Computed values

Q: What does DFT-HSE06 give for AcTlSe2 (R-3m)?
A: The lattice constant a is 4.560 Å, the c-axis lattice parameter is 23.10 Å, the crystallographic density D_x is 7.058 g cm⁻³, the average nearest-neighbor distance is 3.194 Å and the shortest interatomic distance d_min is 3.119 Å.

Task: estimate the DFT-HSE06 result for a neutral missing Pt atom in CaPt3B (P-6m2) (supercell size: 30 atoms).
Answer: density of states N(E) averaged over approximately E_F ± 0.4 eV 0.159 states/eV per atom

Q: What does DFT-HSE06 give for Ba3SrMg2Si4O14 (Cm)?
A: The formation energy per atom is -3.13 eV per atom.

Task: estimate the DFT-r2SCAN result for Co substituting for Ir in IrRh7 (Fm-3m) (1 in 4).
Answer: substitutional energy 0.20 eV

Q: What does DFT-PBEsol give for the (110) surface of TiNb3 (Fm-3m) (13.8 Å film)?
A: The specific surface energy is 2.17 J/m^2.

Task: estimate the TASK result for the (110) surface of ordered Cs0.8K0.2Au (P4/mmm) (11.7 Å thick film).
Answer: electron affinity (EA) 0.85 eV

Q: What does DFT-PBEsol give for the (001) surface of ε-Ti2N (6.0 Å thick film)?
A: The work function is 3.18 eV.

Task: estimate the DFT-HSE06 result for Cs2K2SnGeF12 (C2).
Answer: average volume per atom 22.5 A^3/atom

Q: What does DFT-PBEsol give for TiRuPtAl (P4mm)?
A: The second-order elastic constant C13 is 145.8 GPa, the second-order elastic constant C33 is 395.5 GPa, the second-order elastic constant C44 is 92.25 GPa, the Hill-averaged Poisson ratio is 0.325, the longitudinal wave velocity of the polycrystalline aggregate is 5.541 km/s and the transverse acoustic velocity v_T in polycrystalline form is 2.819 km/s.

Task: estimate the HISS result for the (100) surface of Au4In2SnSb (I4/mmm) (14.0 Å thick film).
Answer: computed band gap 0.00 eV

Task: estimate the r2SCAN-L result for a neutral missing Ni atom in PdNi3GeSi3 (R3) (vs. pure elements, 32 atoms/cell) (remark: doubtful: it includes the strain energy of another functional's geometry).
Answer: E_form 0.43 eV

Task: estimate the DFT-r2SCAN result for Mg3AgIn12 (P4/mmm).
Answer: lattice constant a 4.580 Å and c-axis lattice parameter 18.29 Å

Task: estimate the DFT-r2SCAN result for an atomically thin sheet of In2Sb4Se4Te5.
Answer: computed largest gap near E_F 0.558 eV and computed electronic gap between occupied and empty levels 0.558 eV

Task: estimate the AK13 result for ZnIn2MnO6 (R3).
Answer: largest single-site spin moment (m_max) 3.001 μB

Q: What does HSE12s give for the (010) surface of CsSnF2Br (Cm) (3.6 Å thick film)?
A: The computed band gap is 3.94 eV.

Q: What does DFT-HSE06 give for the (110) surface of Fe5GaAl4 (P4/mmm) (6.0 Å film) (remark: doubtful: it includes the strain energy of another functional's geometry)?
A: The specific surface energy is 0.81 J/m^2.